Simulation summary

We ran B3LYP-D4/C-PCM on the aqueous cleavage of the Sb-O bond of Sb(OH)2-OSb(OH)2 (a cluster model of the native oxide of a III-V compound of Sb) by H2O2 (keeping its O-O bond) (3 further explicit waters, etchant at 1 mol/L, associative path) (remark: this method missed its lab check) and found that its Gibbs energy rise at 25 °C (between the two points that set ωB97M-V's barrier) is 45.7 kJ/mol. We ran B3LYP-D4/C-PCM on the aqueous cleavage of the Si-O bond of Si(OH)3-OB(OH)3⁻ (a cluster model of borosilicate glass) by water (helped by H3PO4) (3 further explicit waters, etchant at 1 mol/L, associative path) (remark: this method missed its lab check) and found that its Gibbs energy rise at 25 °C (between the two points that set ωB97M-V's barrier) is 93.2 kJ/mol. When aqueous Si-Ge scission with HF₂⁻ as the etching species (SiH(GeH₃)F-GeH₃ cluster for SiGe) (3 further explicit waters, etchant at 1 mol/L, associative path) is calculated with B3LYP-D4/C-PCM (remark: this method missed its lab check; rough, as its top isn't a saddle; B3LYP-D4 and ωB97M-V disagree, so the saddle may be misplaced; ωB97M-V's barriers for Ge and SiGe are far above those from measured etch rates), the Gibbs energy rise at 25 °C (between the two points that set ωB97M-V's barrier) is 78.1 kJ/mol. We ran B3LYP-D4/C-PCM on aqueous Si-N scission with OH⁻ as the etching species (Si(NH₂)₃-NHCH₃ cluster for SiCN) (3 further explicit waters, etchant at 1 mol/L, associative path) (remark: this method missed its lab check; ωB97M-V's Si-N barriers are far below those from measured etch rates) and found that its Gibbs energy rise at 25 °C (between the two points that set ωB97M-V's barrier) is 82.8 kJ/mol. When the cleavage of the Hf–O bond by aqueous F⁻ in the Hf(OH)₃-OHf(OH)₃ cluster model of HfO₂ (no further explicit waters, etchant at 1 mol/L, a path on which the metal first binds the new group) is calculated with B3LYP-D4/C-PCM (remark: this method missed its lab check; the metal has fewer neighbors than in many solids, so may react far more easily than its film; the metal may hold too few waters; with so few waters the separated reactants lie too high, so the etchant seems too reactive; ωB97M-V's barriers on metals are below measured ones; forms with a further bridge, which can be much lower, were left out), the Gibbs energy rise at 25 °C (between the two points that set ωB97M-V's barrier) is 111.3 kJ/mol. We ran B3LYP-D4/C-PCM on SiH(GeH₃)F-H + HF₂⁻ (aqueous Si-H cleavage, SiGe cluster model) (3 further explicit waters, etchant at 1 mol/L, associative path) (remark: this method missed its lab check) and found that its Gibbs energy rise at 25 °C (between the two points that set ωB97M-V's barrier) is 75.1 kJ/mol. We ran B3LYP-D4/C-PCM on the aqueous-phase reaction of F⁻ with Si(OH)₂F-SiH₃ (Si cluster model) that breaks the Si-Si bond (3 further explicit waters, etchant at 1 mol/L, associative path) (remark: this method missed its lab check) and found that its Gibbs energy rise at 25 °C (between the two points that set ωB97M-V's barrier) is 63.0 kJ/mol. We ran B3LYP-D4/C-PCM on HCl attack on a Ge(OGeH₃)(OH)₂-OGeH₃ cluster representing GeO₂ with Ge–O bond rupture in aqueous medium (3 further explicit waters, etchant at 1 mol/L, its parts already together, associative path) (remark: this method missed its lab check) and found that its Gibbs energy rise at 25 °C (between the two points that set ωB97M-V's barrier) is 18.8 kJ/mol. We ran B3LYP-D4/C-PCM on HCl attack on a SiH₂(GeH₃)-GeH₃ cluster representing SiGe with Si–Ge bond rupture in aqueous medium (3 further explicit waters, etchant at 1 mol/L, its parts already together, direct path with no adduct) (remark: this method missed its lab check; rough, as its top isn't a saddle; ωB97M-V's barriers for Ge and SiGe are far above those from measured etch rates) and found that its Gibbs energy rise at 25 °C (between the two points that set ωB97M-V's barrier) is 123.0 kJ/mol. We ran B3LYP-D4/C-PCM on the rupture of the Si–N bond of Si(NH₂)₃-NHSiH₃ (a molecular model of silicon nitride) by the HF₂⁻ anion together with the NH₄⁺ cation in water (3 further explicit waters, etchant at 1 mol/L, its parts already together, associative path) (remark: this method missed its lab check; probably overstates the barrier, as another protonated group would leave first; ωB97M-V's Si-N barriers are far below those from measured etch rates) and found that its Gibbs energy rise at 25 °C (between the two points that set ωB97M-V's barrier) is 40.1 kJ/mol. When the aqueous cleavage of the Si-O bond of SiF3-OGe(OH)3 (a cluster model of SiGe's oxide) by HF with H3O⁺ (3 further explicit waters, etchant at 1 mol/L, its parts already together, associative path) is calculated with B3LYP-D4/C-PCM (remark: this method missed its lab check), the Gibbs energy rise at 25 °C (between the two points that set ωB97M-V's barrier) is 22.8 kJ/mol. We ran B3LYP-D4/C-PCM on H₃PO₄-assisted hydrolysis of the Si–N bond in the SiCN cluster model Si(NH₂)₃-NHCH₃ in aqueous solution (3 further explicit waters, etchant at 1 mol/L, associative path) (remark: this method missed its lab check; probably overstates the barrier, as another protonated group would leave first; another path, with a much lower barrier, may be taken instead; ωB97M-V's Si-N barriers are far below those from measured etch rates) and found that its Gibbs energy rise at 25 °C (between the two points that set ωB97M-V's barrier) is 32.7 kJ/mol. When the aqueous oxidation of the Si-Si bond of SiH-Si under the dimer of a nine-atom cage cut from Si(100) and capped with H (a cluster model of silicon) by peracetic acid (3 further explicit waters, etchant at 1 mol/L, one-step oxidation) is calculated with B3LYP-D4/C-PCM (remark: this method missed its lab check), the Gibbs energy rise at 25 °C (between the two points that set ωB97M-V's barrier) is 108.2 kJ/mol. We ran B3LYP-D4/C-PCM on HF₂⁻-mediated Si–N bond breaking in the Si(OH)₂F-NHSiH₃ cluster model of silicon nitride in water (3 further explicit waters, etchant at 1 mol/L, associative path) (remark: this method missed its lab check; ωB97M-V's Si-N barriers are far below those from measured etch rates) and found that its Gibbs energy rise at 25 °C (between the two points that set ωB97M-V's barrier) is 37.9 kJ/mol. We ran B3LYP-D4/C-PCM on the cleavage of the Si–Ge bond by aqueous F⁻ in the SiH₂(OH)-Ge(SiH₃)₃ cluster model of SiGe (3 further explicit waters, etchant at 1 mol/L, associative path) (remark: this method missed its lab check; ωB97M-V's barriers for Ge and SiGe are far above those from measured etch rates) and found that its Gibbs energy rise at 25 °C (between the two points that set ωB97M-V's barrier) is 72.3 kJ/mol. When the aqueous oxidation of the Si-H bond of Si(OSiH3)2(SiH3)-H (a cluster model of silicon's native oxide) by peracetic acid (3 further explicit waters, etchant at 1 mol/L, multistep oxidation) is calculated with B3LYP-D4/C-PCM (remark: this method missed its lab check), the Gibbs energy rise at 25 °C (between the two points that set ωB97M-V's barrier) is 88.2 kJ/mol.